DFT results

formula	space group	case	method	remark	isotropic ²⁷Al hyperfine coupling a [MHz]	axial ²⁷Al hyperfine coupling b (A∥ = a + 2b) [MHz]
wurtzite AlN	P63mc	Ga on Al's site next to a vacancy of N, charge -2, spin 1/2, about Cs symmetry, nucleus: Al with 4 N at 1.86 to 1.90 Å, 5.25 Å from the atom with the most spin, mean of 2 alike	PBEsol on HSE06 geometries	the isotropic part lacks core polarization	30.1	1.65